DFT results

Ge hopping along Si⁰-C(for Si¹⁺)-CH2(for O) at a Si(110)/SiO2 interface, model A (entry 46: Si-Si 2.36 Å, Si-O-Si 146°) at +0.2% strain by PET-MAD (a learned potential) => energy change ΔE of the diffusion jump -0.578 eV, activation barrier Ea for the diffusion jump 1.50 eV
S for Si in the film (site 2, with 5 Ti and 1 Si as neighbours) at a contact of amorphous Ti0.50Si0.50 on Si, wide sample 8 by HSE06 + SOC => bulk-to-site segregation energy -3.26 eV, change in electron Schottky barrier height 0.0144 eV
single molecule of H3Si-OSiF3 by ωB97M-V (PySCF) => Si–O bond strength 5.861 eV, ΔE_rxn with atomic F -0.578 eV, ΔE for the reaction with a CF radical -0.924 eV
Σ7(123) grain boundary in Cu with S at interstitial site 1 in a 2-fold supercell by r²SCAN => segregation energy normalised per defect -0.845 eV, grain boundary energy (GBE) 0.68 J m-2, excess volume 0.598 Å, specific resistance γR 0.4571 fΩ m²